DFT-PBEsol run on orthorhombic Nb6AlSi2C3 [Cmcm] finished: average volume per atom = 13.8 Å^3/atom
hybrid DFT (HSE06) run on orthorhombic BeZnSeTe [Pmm2] finished: calculated maximum gap around the Fermi energy = 2.293 eV, calculated HOMO-LUMO gap = 2.293 eV
DFT (LDA) run on PtGaGe [F-43m], (110) surface, 10.5 Å film (remark: doubtful) finished: average DOS within approximately ±0.2 eV of the Fermi level = 0.404 states/eV per atom
hybrid DFT (HSE06) run on trigonal ordered Hf0.75Ti0.25As [P3m1], substitutional Nb impurity at the Ti site, 1 out of 4 finished: average DOS within approximately ±0.4 eV of the Fermi level = 0.274 states/eV per atom
DFT (r2SCAN) run on trigonal Ba3ZrCr2O9 [P-3m1], neutral Cr monovacancy, cell size N_atoms = 30 finished: average DOS within approximately ±0.4 eV of the Fermi level = 0.309 states/eV per atom, spin polarization near E_F = 64.12 %, M_tot per cell = 2 Bohr magnetons, maximum local spin moment = 1.208 Bohr magnetons
RS-DDH run on tetragonal CaVF4 [I41md], substitutional O impurity at the F site (next to 1 Ca and 2 V), 1 out of 16 finished: calculated maximum gap around the Fermi energy = 3.014 eV, calculated HOMO-LUMO gap = 3.014 eV, M_tot per cell = 11 Bohr magnetons, maximum local spin moment = 2.442 Bohr magnetons
DFT-PBEsol run on monoclinic LaRhSn2 [C2/m], substitutional Ba impurity at the La site (14-fold site), 1 out of 8 finished: average DOS within approximately ±0.4 eV of the Fermi level = 0.530 states/eV per atom
DFT (LDA) run on monoclinic La2Ag2Sn3 [P21/m], neutral La monovacancy (12-fold site), cell size N_atoms = 28 finished: average DOS within approximately ±0.4 eV of the Fermi level = 0.375 states/eV per atom
HISS+SOC run on LuInO3 [Pnma], (100) surface, 11.4 Å film finished: calculated band gap E_g = 4.01 eV
DFT (r2SCAN) run on Zn2Ge2SbP3 [C2] finished: formation energy = -0.19 eV/atom
PET-OMat-S (machine-learned potential) run on tetragonal ZrV2Ga4 [I4/mmm] finished: Voigt–Reuss–Hill shear modulus = 84.06 GPa, Young's modulus E in the Hill approximation = 205.3 GPa, elastic stiffness coefficient c11 = 223.1 GPa, elastic stiffness coefficient c12 = 105.5 GPa, elastic stiffness coefficient c13 = 51.08 GPa, elastic stiffness coefficient c33 = 244.2 GPa
hybrid DFT (HSE06) run on Li2PtF6 [P42/mnm] finished: calculated minimum direct band gap = 4.774 eV